Rb3AgMg2Cl9 (P-3m1, No. 164) by r2SCAN+rVV10 → E_form -1.95 eV/atom
9R Na (R-3m) by DFT-r2SCAN → E_form 0.00 eV/atom